{"formula": "TaWS3Te", "sg": "P3m1, No. 156", "xc": "PBE+D3(BJ)", "ΔE_f [eV/atom]": -0.77}
{"formula": "RbFeCl4 (rubidium tetrachloroferrate(III))", "sg": "P4/mmm, No. 123", "xc": "DFT (r2SCAN)", "remark": "doubtful: it includes the strain energy of another functional's geometry", "ΔE_f [eV/atom]": -1.43}
{"formula": "zinc-blende gallium monophosphide", "xc": "SCAN", "remark": "doubtful: it includes the strain energy of another functional's geometry", "ΔE_f [eV/atom]": -0.45, "measured": "formation enthalpy -102 kJ/mol (cubic)"}
{"formula": "HfSi5C6", "sg": "P3m1, No. 156", "xc": "PET-OMAD-S (machine-learned potential)", "ΔE_f [eV/atom]": -0.15}
{"formula": "Ag3Co3Sn2", "sg": "R-3m", "xc": "DFT (PBEsol)", "remark": "doubtful: it includes the strain energy of another functional's geometry", "ΔE_f [eV/atom]": 0.20}
{"formula": "TmLa", "sg": "P-6m2, No. 187", "xc": "MACE-MPA-0 (machine-learned potential)", "ΔE_f [eV/atom]": 0.05}
{"formula": "InS (indium(II) sulfide)", "sg": "P-6m2, No. 187", "xc": "PET-OMat-S (machine-learned potential)", "remark": "doubtful: it includes the strain energy of another functional's geometry", "ΔE_f [eV/atom]": -0.53, "measured": "InS (Pnnm): formation enthalpy -138.1 kJ/mol (298.15 K)"}
{"formula": "KCuH2O2", "sg": "C2", "xc": "DFT (r2SCAN)", "remark": "doubtful: it includes the strain energy of another functional's geometry", "ΔE_f [eV/atom]": -1.03}
{"formula": "Si8C7Ge", "sg": "Pm", "xc": "DFT (PBEsol)", "ΔE_f [eV/atom]": -0.03}
{"formula": "In2NP", "sg": "R3m, No. 160", "xc": "SevenNet-0 (machine-learned potential)", "ΔE_f [eV/atom]": 0.11}
{"formula": "KGaCl2Br2", "sg": "C2/m, No. 12", "xc": "DFT (LDA)", "remark": "doubtful: it includes the strain energy of another functional's geometry", "ΔE_f [eV/atom]": -1.44}
{"formula": "WMo3Se8", "sg": "Imm2", "xc": "rev-vdW-DF2", "ΔE_f [eV/atom]": -0.61}